Calculated properties

lone Sc adatom on a suspended h-BN sheet, one layer thick, with a tetravacancy of one N and its three neighbours, its 6 edge atoms each saturated with one H by r2SCAN+rVV10 (remark: this method missed its lab check; a lower state that displaces an atom of the sheet isn't counted) => binding energy at the most stable site, relative to the free atom (positive = bound) 0.60 eV, adsorption energy at the most stable site relative to bulk Sc, negative if more stable than the bulk 3.59 eV, ΔE at the most stable site, relative to an adatom on the defect-free sheet 0.05 eV
sapphire (alumina), aluminum-site tantalum, total magnetic moment 2 μB for q = 0 and 3 μB for q = -1 by HSE06 (remark: such barriers missed their lab check, and real ones can be far lower) => classical activation energy for electron capture at charge 0, from the CC diagram 0.02 eV, Marcus barrier height for electron trapping at the defect with charge 0 0.02 eV
(110) ZnF2, ligand transfer F* + AlCl3 → Cl* + AlFCl2, which hands Cl to a top Zn atom (originally bonded to 5 F), A = 1.65 nm² per surface cell by rev-vdW-DF2//r2SCAN+rVV10 (remark: not checked against measurements) => energy of the most strongly bound state found relative to the separated reactants -2.89 eV, energy of the separated products relative to the most strongly bound state found 2.36 eV
aqueous cleavage of the Zn-O bond of Zn(OH)(H2O)2-OSn(OH)3 (a cluster model of an oxide of In, Ga, Zn or Sn, such as IGZO or ITO) by water, hydrolytic cleavage in neat water with 3 additional explicit waters by r2SCAN-D4/SMD//B3LYP-D4 (remark: this method missed its lab check; includes the metal's uptake of water; the metal may hold too few waters; forms with a further bridge, which can be much lower, were left out) => relative Gibbs energy of the pre-reactive complex (25 °C, separated reactants as zero) -111.9 kJ mol⁻¹, G(TS) − ΣG(isolated reactants) for Zn–O bond cleavage at 25 °C -78.1 kJ mol⁻¹, free energy of the product complex with respect to the isolated reactants at 25 °C -81.8 kJ mol⁻¹